Simulation summary

ZrTe2 (space group P-3m1), sheet, 3 layers by LDA → electronic DOS in a window of about ±0.2 eV centered on the Fermi energy 0.336 states/eV per atom
monoclinic CoNiGeSi(100) slab (space group P2$_1$, no. 4), 9.0 Å slab by PW91 → electronic DOS in a window of about ±0.2 eV centered on the Fermi energy 0.532 states/eV per atom
2H-TaS$_2$ by PBEsol → electronic DOS in a window of about ±0.2 eV centered on the Fermi energy 0.749 states/eV per atom
InBi, (100) film, thickness t ≈ 10 Å by RPBE → electronic DOS in a window of about ±0.2 eV centered on the Fermi energy 0.388 states/eV per atom
Co (space group Fm-3m), (001) surface, 6.9 Å film by WC → electronic DOS in a window of about ±0.2 eV centered on the Fermi energy 1.207 states/eV per atom, spin polarization near E$_F$ -73.87 %, largest atomic spin magnetic moment 1.830 Bohr magnetons
monoclinic Zr$_2$Ti$_3$N$_5$(001) slab (space group C2/m, no. 12), 14.6 Å slab by PBEsol → electronic DOS in a window of about ±0.2 eV centered on the Fermi energy 0.445 states/eV per atom
1T-Nb$_2$CS$_2$, sheet, 2 layers thick by PBE+D3(BJ) → electronic DOS in a window of about ±0.2 eV centered on the Fermi energy 0.285 states/eV per atom
orthorhombic TiVGe$_2$Si$_2$(110) slab (space group F222, no. 22), 8.4 Å slab by PBEsol → electronic DOS in a window of about ±0.2 eV centered on the Fermi energy 0.793 states/eV per atom
CoPtNi, (001) film, ~13 Å slab cut parallel to the {0001} planes of the hexagonal parent structure by WC → electronic DOS in a window of about ±0.2 eV centered on the Fermi energy 1.274 states/eV per atom, spin polarization near E$_F$ -66.16 %, largest atomic spin magnetic moment 1.943 Bohr magnetons
tetragonal RhCoAl$_2$(110) slab (space group P4/mmm, no. 123), 8.3 Å slab by WC → electronic DOS in a window of about ±0.2 eV centered on the Fermi energy 0.521 states/eV per atom, spin polarization near E$_F$ -18.33 %, largest atomic spin magnetic moment 0.427 Bohr magnetons
Ni3In2Sb2 (space group Cm), (010) surface, 6.1 Å film by r2SCAN → electronic DOS in a window of about ±0.2 eV centered on the Fermi energy 0.547 states/eV per atom
rhombohedral GeGa$_2$Te$_4$ (space group R3m, no. 160), sheet, 1L by LDA (remark: doubtful: the k-mesh, or the interpolation on it, may be too coarse) → electronic DOS in a window of about ±0.2 eV centered on the Fermi energy 0.217 states/eV per atom
FeAl, (110) film, about 8 Å thick by PBE → electronic DOS in a window of about ±0.2 eV centered on the Fermi energy 0.944 states/eV per atom, spin polarization near E$_F$ -55.81 %, largest atomic spin magnetic moment 2.113 Bohr magnetons
ZrTa2C3 (space group Pmmn), (010) surface, 4.6 Å film by PBE → electronic DOS in a window of about ±0.2 eV centered on the Fermi energy 0.349 states/eV per atom
hexagonal Fe$_3$Ge(0001) slab, 6.2 Å slab by LDA → electronic DOS in a window of about ±0.2 eV centered on the Fermi energy 1.059 states/eV per atom, spin polarization near E$_F$ -15.18 %, largest atomic spin magnetic moment 2.093 Bohr magnetons
CrB-type ScSi(001) slab (space group Cmcm, no. 63), 10.9 Å slab by PBEsol → electronic DOS in a window of about ±0.2 eV centered on the Fermi energy 0.546 states/eV per atom
VPtNi (space group C2/c) by WC → electronic DOS in a window of about ±0.2 eV centered on the Fermi energy 0.773 states/eV per atom
orthorhombic CoNiSi$_2$(100) slab (space group Pmn2$_1$, no. 31), 6.3 Å slab by PBE → electronic DOS in a window of about ±0.2 eV centered on the Fermi energy 0.523 states/eV per atom
monoclinic CoPdSi$_2$ (space group P2$_1$, no. 4) by PBEsol → electronic DOS in a window of about ±0.2 eV centered on the Fermi energy 0.440 states/eV per atom
tetragonal ScHfCu$_2$(110) slab (space group P4/mmm, no. 123), 6.8 Å slab by r2SCAN → electronic DOS in a window of about ±0.2 eV centered on the Fermi energy 1.083 states/eV per atom
monoclinic AgF$_2$ (space group P2$_1$/c, no. 14) by PBE+D4 → electronic DOS in a window of about ±0.2 eV centered on the Fermi energy 0.522 states/eV per atom
trigonal SnSeTe(11$\bar{2}$0) slab (space group P3m1, no. 156), 6.2 Å slab by PBEsol → electronic DOS in a window of about ±0.2 eV centered on the Fermi energy 0.327 states/eV per atom
ThCr2Si2-type BaCo2As2 (space group I4/mmm), (101) surface, 3.8 Å film by LDA → electronic DOS in a window of about ±0.2 eV centered on the Fermi energy 1.022 states/eV per atom, spin polarization near E$_F$ -59.32 %, largest atomic spin magnetic moment 0.793 Bohr magnetons
trigonal In$_2$NAs (space group P3m1, no. 156) by r2SCAN → electronic DOS in a window of about ±0.2 eV centered on the Fermi energy 0.152 states/eV per atom, average electron speed at the Fermi level 3.624 10⁵ m/s